{"formula": "Ag2Se", "sg": "#164", "xc": "r2SCAN+rVV10", "N(E) within ~0.2 eV of EF [states/eV per atom]": 0.172}